{"compound": "Cu1 Rh2 Sc4 Zn1", "space_group": "R-3m", "method": "r²SCAN+D3(BJ)", "density of states within about 0.4 eV of the Fermi level [states/eV per atom]": 0.587}
{"compound": "Nb3 Se4", "space_group": "P63/m", "system": "Br incorporated on the Se sublattice (6-fold site), 1/24 substitution", "method": "GFN1-xTB (tight binding)", "density of states within about 0.4 eV of the Fermi level [states/eV per atom]": 0.978}
{"compound": "Si4 Ti3 Zr2", "space_group": "P21/c", "system": "In incorporated on the Si sublattice (next to 1 Si, 5 Ti and 3 Zr), 1/16 substitution", "method": "HSE12", "density of states within about 0.4 eV of the Fermi level [states/eV per atom]": 0.421}
{"compound": "Cu5 Pd2 Rh1", "space_group": "I4/mmm", "system": "neutral antisite Rh on the Pd sublattice, 32-atom host supercell", "method": "r²SCAN+SOC", "density of states within about 0.4 eV of the Fermi level [states/eV per atom]": 0.902}
{"compound": "WTi2Si2C5", "space_group": "R3m", "method": "hybrid DFT (HSE06)", "density of states within about 0.4 eV of the Fermi level [states/eV per atom]": 0.226}
{"compound": "Ag5 Cu2", "space_group": "C2/m", "system": "neutral Cu vacancy defect, 35-atom host supercell", "method": "GAM", "density of states within about 0.4 eV of the Fermi level [states/eV per atom]": 0.279}
{"compound": "Cu4 Ni2 Sc1", "space_group": "I4/mmm", "method": "r²SCAN+SOC", "density of states within about 0.4 eV of the Fermi level [states/eV per atom]": 0.641}
{"compound": "N3 Rh1 Sr3", "space_group": "P63/m", "system": "neutral Rh vacancy defect, 28-atom host supercell", "method": "TM", "density of states within about 0.4 eV of the Fermi level [states/eV per atom]": 0.760}